DFT results

Q: What does DFT-HSE06 give for the neutral In vacancy in In2Pd4CaSr (P-6m2, #187) (32 atoms per supercell, pure elements as reference) (remark: doubtful: it includes the strain energy of another functional's geometry)?
A: The E_f is 2.3 eV.

Q: What does DFT-PBEsol give for the neutral Ba vacancy in AuBa2O2Cl (R-3m, #166) (42 atoms per supercell, pure elements as reference)?
A: The E_f is 7.0 eV.

Q: What does r²SCAN+rVV10 give for the neutral Ni vacancy in NiRu2W (P4/mmm, #123) (32 atoms per supercell, pure elements as reference)?
A: The E_f is 3.2 eV.

Task: estimate the DFT (LDA) result for neutral Cu on the Ge site in CuRh2Ge (Fm-3m, #225) (32 atoms per supercell, pure elements as reference) (remark: doubtful: it includes the strain energy of another functional's geometry).
Answer: E_f 1.8 eV

Task: estimate the DFT-r2SCAN result for a neutral Au vacancy (site 6 of 7) in MnAu14Ge (Amm2) (32-atom cell, from the pure elements).
Answer: E_f 0.5 eV

Task: estimate the optB86b-vdW result for the neutral S vacancy (site 5 of 9) in Sn4TiS9Se (P1, #1) (30 atoms per supercell, pure elements as reference) (remark: doubtful: it includes the strain energy of another functional's geometry).
Answer: E_f 1.7 eV

Task: estimate the r²SCAN+rVV10 result for the neutral In vacancy (next to 4 P) in In4NP3 (Amm2, #38) (32 atoms per supercell, pure elements as reference).
Answer: E_f 2.1 eV

Q: What does DFT-PBEsol give for a neutral Sr vacancy in SrAsH (R3m) (36-atom cell, from the pure elements)?
A: The E_f is 4.9 eV.

Q: What does DFT-PBEsol give for neutral interstitial O in CoRh5Mo2 (Amm2, #38) (32 atoms per supercell, pure elements as reference)?
A: The E_f is 0.5 eV.

Task: estimate the DFT-HSE06 result for the neutral Se vacancy (next to 4 Zn) in Zn3Cd2S3Se2 (Imm2, #44) (30 atoms per supercell, pure elements as reference) (remark: doubtful: it includes the strain energy of another functional's geometry).
Answer: E_f 3.6 eV

Task: estimate the r²SCAN+D3(BJ)-ATM result for neutral Se on the Pt site (site 1 of 5) in Pt5S4Se3Te3 (P3m1, #156) (45 atoms per supercell, pure elements as reference).
Answer: E_f 2.0 eV

Q: What does r²SCAN+SOC give for a neutral Ti vacancy (site 1 of 2) in TiMoC (R3m) (24-atom cell, from the pure elements)?
A: The E_f is 4.1 eV.

Q: What does DFT-PBEsol give for neutral Sr on the Bi site in Bi2SrO6 (P-31m, #162) (27 atoms per supercell, pure elements as reference)?
A: The E_f is 2.4 eV.

Q: What does DFT-PBEsol give for the neutral Rh vacancy in Au4RhMg2 (I4/mmm, #139) (28 atoms per supercell, pure elements as reference)?
A: The E_f is 1.4 eV.

Task: estimate the DFT (LDA) result for the neutral As vacancy in GaInNAs (Pmm2, #25) (32 atoms per supercell, pure elements as reference) (remark: doubtful: it includes the strain energy of another functional's geometry).
Answer: E_f 0.0 eV

Task: estimate the r²SCAN+SOC result for neutral interstitial H in Ag3Au2Y3 (P31m, #157) (24 atoms per supercell, pure elements as reference) (remark: doubtful: it includes the strain energy of another functional's geometry).
Answer: E_f -0.3 eV

Task: estimate the DFT-HSE06 result for the neutral N vacancy (site 1 of 2) in TiHf7C6N2 (Cm, #8) (32 atoms per supercell, pure elements as reference) (remark: doubtful: it includes the strain energy of another functional's geometry).
Answer: E_f 3.5 eV

Q: What does OFR2 give for a neutral O interstitial in CaMo2O4 (Cmcm) (42-atom cell, from the pure elements) (remark: doubtful: it includes the strain energy of another functional's geometry)?
A: The E_f is -1.3 eV.

Q: What does DFT-PBEsol give for a neutral Cl interstitial in Cs4ClI3 (Cmmm, #65) (32 atoms per supercell, pure elements as reference)?
A: The E_f is 0.2 eV.

Q: What does SevenNet-0 (machine-learned potential) give for the neutral Ag vacancy in CuAgO2 (P6_3/mmc, #194) (32 atoms per supercell, pure elements as reference)?
A: The E_f is 0.9 eV.

Task: estimate the r²SCAN+SOC result for the neutral Al vacancy in Al2AsSb (R-3m, #166) (28 atoms per supercell, pure elements as reference) (remark: doubtful: it includes the strain energy of another functional's geometry).
Answer: E_f 0.3 eV

Task: estimate the r²SCAN+rVV10 result for neutral Fe on the Al site (8-fold site) in AlFe2Si (Pm-3m, #221) (32 atoms per supercell, pure elements as reference).
Answer: E_f 0.4 eV

Task: estimate the DFT-HSE06 result for neutral interstitial N in Ga2Ag3Ca (P6/mmm, #191) (36 atoms per supercell, pure elements as reference) (remark: doubtful: it includes the strain energy of another functional's geometry).
Answer: E_f 0.7 eV

Q: What does MACE-MPA-0 (machine-learned potential) give for the neutral Ti vacancy (site 1 of 2) in CrTi2Zr2N5 (I4mm, #107) (50 atoms per supercell, pure elements as reference) (remark: not the ground state)?
A: The E_f is 3.1 eV.

Q: What does DFT-r2SCAN give for the neutral Te vacancy (site 2 of 2) in MoSeTe (P-3m1, #164) (36 atoms per supercell, pure elements as reference) (remark: doubtful: it includes the strain energy of another functional's geometry)?
A: The E_f is 2.1 eV.

Task: estimate the BEEF-vdW result for the neutral Bi vacancy in BiAu3Sr2 (Fmmm, #69) (36 atoms per supercell, pure elements as reference) (remark: doubtful: it includes the strain energy of another functional's geometry).
Answer: E_f 1.1 eV

Task: estimate the TM result for neutral interstitial B in NbZr4CN4 (R-3m, #166) (30 atoms per supercell, pure elements as reference) (remark: doubtful: it includes the strain energy of another functional's geometry).
Answer: E_f 3.9 eV

Task: estimate the DFT-HSE06 result for the neutral Zn vacancy (site 1 of 2) in ZnHgSe2 (P1, #1) (32 atoms per supercell, pure elements as reference) (remark: doubtful: it includes the strain energy of another functional's geometry).
Answer: E_f 4.0 eV

Q: What does DFT-r2SCAN give for a neutral Nb vacancy (site 1 of 3) in TaNb3C2 (Pmn21) (24-atom cell, from the pure elements)?
A: The E_f is 5.0 eV.

Q: What does DFT (LDA) give for a neutral O interstitial in BiK3O4 (P-1, #2) (32 atoms per supercell, pure elements as reference) (remark: doubtful: it includes the strain energy of another functional's geometry)?
A: The E_f is 0.0 eV.

Task: estimate the DFT (LDA) result for the neutral In vacancy (site 1 of 5) in Ga2In5P6As (R3m, #160) (42 atoms per supercell, pure elements as reference) (remark: doubtful: it includes the strain energy of another functional's geometry).
Answer: E_f 4.2 eV

Task: estimate the MACE-MPA-0 (machine-learned potential) result for a neutral P interstitial in GaIn7P4As4 (Pmm2, #25) (32 atoms per supercell, pure elements as reference).
Answer: E_f 1.9 eV